Computed values

Crystal & Space group & Theory & Average volume per atom [Å^3/atom] \\
\hline
Cr$_{2}$MnSe$_{6}$Si & R3, #146 & PBEsol & 19.3 \\